First-principles data

AlSb, (110)-cut slab, about 9 Å thick, with P for the outermost Sb by r²SCAN => ionization potential 5.26 eV
1T-HfS2 (P-3m1), sheet, 1 layer by HSE06 => ionization potential 6.93 eV
BiLaS3 (P3m1), (11-20) slab, 9.2 Å film by PBE => ionization potential 5.20 eV
monoclinic ZrLi2O3 (C2/c), (010) slab, 4.5 Å film by HSE06@PBE => ionization potential 5.87 eV
BVS4 (I-4), (100) surface, 5.0 Å film by PBE => ionization potential 5.87 eV
MoBaS4 (I41/a), (001) slab, 8.1 Å film by HSE06@PBE => ionization potential 6.37 eV
InBi2SbTe3Se3 (Cm), 2D slab, 1 layer by LDA (remark: doubtful) => ionization potential 5.62 eV
vacancy-ordered double perovskite ZrCs2I6, (111) slab, 6.7 Å film by TPSS => ionization potential 5.79 eV
MoW2S5Te (Cm), 2D slab, 1 layer by PBE+D3(BJ) (remark: doubtful) => ionization potential 5.80 eV
ZnHg4Se5 (R3m), (11-20) slab, 4.3 Å film by PBE => ionization potential 5.38 eV
YAlN2 (R-3m), (11-20) surface, 9.6 Å film by BLYP => ionization potential 3.07 eV
HgCd3SeTe3 (R3m), (11-20) slab, 4.5 Å film by PBEsol => ionization potential 5.35 eV
AlGaN2 (Pmc21), (010) slab, 5.5 Å film by PBE => ionization potential 5.71 eV
TlSe-type InTlS2 (I4/mcm), (100) slab, 15.5 Å film by r²SCAN+rVV10 => ionization potential 6.01 eV
2H-WTe2 (P63/mmc), sheet, 3 layers by r²SCAN => ionization potential 4.72 eV
Ga2Ge2O7 (C2/c), (001) slab, 4.6 Å film by SCAN => ionization potential 7.25 eV
Janus PtSSe (P3m1), sheet, 2 layers by PBE+D3(BJ) (remark: doubtful) => ionization potential 5.70 eV
Ruddlesden-Popper Ba2SnO4 (I4/mmm), (001) surface, 13.2 Å film by RPBE => ionization potential 3.03 eV
corundum-type In2O3, (0001) slab, 9.8 Å film by AM05 => ionization potential 6.92 eV [observed: In2O3 (Ia-3): ionisation energy = 8.15 eV]
GeAsSe (Pnna), 2D slab, 3 layers by PBEsol+D3(BJ) => ionization potential 5.36 eV
CuBaTeF (P4/nmm), (100) slab, 8.6 Å film by LDA => ionization potential 3.47 eV
Cd3SSeTe (Imm2), (010) slab, 8.9 Å film by PBE => ionization potential 5.44 eV
CdI2-type HfSe2, 2D slab, 4 layers by PBE0@PBE => ionization potential 6.22 eV
Al2SeS (R3m), 2D slab, 1 layer by LDA => ionization potential 6.06 eV